According to DFT-r2SCAN, calcium titanium oxide (Ca6TiO8) [Fm-3m, no. 225] has a fraction of the positive contribution to thermal expansion canceled by modes with negative Grüneisen parameters at 300 K (r2SCAN) of 0.00 % and a mean linear thermal expansion coefficient at 300 K within the full quasi-harmonic approximation (r2SCAN) of 11.6 ppm/°C.
According to r²SCAN, from the Fermi surface, lithium tin selenide (LiSn4Se5) [I4/m, no. 87] has a mean plasma frequency of 3.29 eV.